thermal ALD of CuAl2 on Al/Cu-terminated θ-CuAl2(101) from [Cu(Me-amd)]2, then Al(CH3)3, doses: 10 Pa for 2 s then 100 Pa for 10 s, with 5 s purges, Me-amd: N,N'-dimethylacetamidinate by a mean-field microkinetic model on r2SCAN+rVV10//rev-vdW-DF2 (worse than guessing on published processes) (remark: this model missed its lab check; growth from the precursor alone may be false; the precursor already loosens a ligand as it lands; the model has no sink for the precursor's carbon, so any that stays limits growth; saturation is unsure, as dense layers rebuild the surface; growth, off the film's composition, with solid C favoured; the co-reactant alone keeps depositing its own metal) -> net Al growth per cycle at 200 °C 0.082 atoms/nm², net Cu growth per cycle at 200 °C 0.18 atoms/nm²
thermal ALD of ZrAl3 on Al-terminated D023-ZrAl3(110) from ZrI4, then Al(CH3)3, doses: 10 Pa for 2 s then 100 Pa for 10 s, with 5 s purges by a mean-field microkinetic model on optB88-vdW//rev-vdW-DF2 (worse than guessing on published processes) (remark: this model missed its lab check; saturation is unsure, as dense layers rebuild the surface; no growth of ZrAl3, with solid ZrC favoured; that may be false, as this functional puts deposition too far uphill) -> net Al growth per cycle at 100 °C 0.00 atoms/nm², net Zr growth per cycle at 100 °C 0.023 atoms/nm², net Al growth per cycle at 200 °C 0.00 atoms/nm², net Zr growth per cycle at 200 °C 0.00 atoms/nm²